a free-standing (001) film of 6 cation layers cut from polar orthorhombic (Pca21) ZrO2, polar axis c, 1×2 cell, with 2 × (OH⁻ added on the positive face and H⁺ added on the negative face), doped with 2 In for Zr and 1 O vacancy per 53 Å² cell, dopants in the outermost cation layer at the polarization's positive face; r²SCAN+rVV10 (remark: not checked against measurements; includes a lasting rearrangement of the host); doping energy per In atom, bixbyite In2O3 source and m-ZrO2 sink 0.096 eV per In